We ran BLYP on ZrRh6Al (space group P4/mmm) (+2% biaxial strain in the (001) plane) and found that its N(E) within ~0.2 eV of E_F is 0.799 states/eV per atom.
We ran PBEsol on PdPb3P4 (space group I-42m) and found that its N(E) within ~0.2 eV of E_F is 0.249 states/eV per atom.
When Ca2PdCuP2 (space group P-6m2) (+2% biaxial strain in the (0001) plane, other dimensions held) is calculated with r2SCAN, the N(E) within ~0.2 eV of E_F is 0.255 states/eV per atom, the ΔE vs. the undeformed cell is 11.85 meV per atom and the mean in-plane stress (negative in compression) is 4.851 GPa.
We ran v2-sregTM on AsTe (space group Fm-3m) and found that its N(E) within ~0.2 eV of E_F is 0.511 states/eV per atom and its avg. Fermi velocity v_F is 15.26 10⁵ m/s.
When Sr2Pd2Ag (space group C2/c) is calculated with r2SCAN, the N(E) within ~0.2 eV of E_F is 0.306 states/eV per atom, the VRH shear modulus G is 20.99 GPa, the E_VRH is 55.83 GPa, the structural energy difference relative to the Immm form is 9.08 meV per atom, the isotropic Poisson ratio (VRH) is 0.330 and the polycrystalline longitudinal sound velocity is 3.500 km/s.
When Ta2Nb3Ti2 (space group R-3m) is calculated with HISS, the N(E) within ~0.2 eV of E_F is 1.030 states/eV per atom.
When Ca2ScRuO6 (space group C2/m) is calculated with AM05, the N(E) within ~0.2 eV of E_F is 0.239 states/eV per atom, the spin polarisation of the electronic states near the Fermi level is 41.54 % and the maximum local spin moment is 1.840 μ_B.
We ran r2SCAN on ZrMo2SiC4 (space group P3m1) and found that its N(E) within ~0.2 eV of E_F is 0.324 states/eV per atom.
When B2 IrAl (space group Pm-3m) (+3% uniaxial strain along [110], other dimensions held) is calculated with r2SCAN (remark: doubtful), the N(E) within ~0.2 eV of E_F is 0.331 states/eV per atom and the avg. Fermi velocity v_F is 3.966 10⁵ m/s.
When TaHf2Se6 (space group C2/m) is calculated with HSE06+D3(BJ), the N(E) within ~0.2 eV of E_F is 0.251 states/eV per atom.
When Mn4Fe4Ni (space group I4/mmm) is calculated with PBEsol, the N(E) within ~0.2 eV of E_F is 1.326 states/eV per atom, the spin polarisation of the electronic states near the Fermi level is -2.80 % and the maximum local spin moment is 2.027 μ_B.
We ran HSE06 on NpTe2 (space group P4/nmm) and found that its N(E) within ~0.2 eV of E_F is 0.182 states/eV per atom, its spin polarisation of the electronic states near the Fermi level is 22.96 % and its maximum local spin moment is 3.848 μ_B.
We ran SCAN on GeSe (space group P6_3/mmc) (-1.2% biaxial strain in the (10-10) plane) and found that its N(E) within ~0.2 eV of E_F is 0.159 states/eV per atom and its avg. Fermi velocity v_F is 4.211 10⁵ m/s.
We ran PBEsol on PtCoCu6 (space group P4/mmm) (+0.8% biaxial strain in the (001) plane) and found that its N(E) within ~0.2 eV of E_F is 0.786 states/eV per atom, its spin polarisation of the electronic states near the Fermi level is -57.24 %, its maximum local spin moment is 1.417 μ_B, its ΔE vs. the undeformed cell is 0.512 meV per atom and its mean in-plane stress (negative in compression) is 0.974 GPa.
When NiTlS (space group C2/m) is calculated with vdW-DF-cx (remark: doubtful: the average over energy may be far from the value at the Fermi level itself, and can even change the other way), the N(E) within ~0.2 eV of E_F is 0.430 states/eV per atom.
When Ag (space group Fm-3m) (-1.5% biaxial strain in the (110) plane) is calculated with WC, the N(E) within ~0.2 eV of E_F is 0.267 states/eV per atom and the avg. Fermi velocity v_F is 14.09 10⁵ m/s.